DFT results

compound  symmetry  method  bulk modulus [GPa]
Y2Ni4Ge3P  P4mm  r2SCAN  135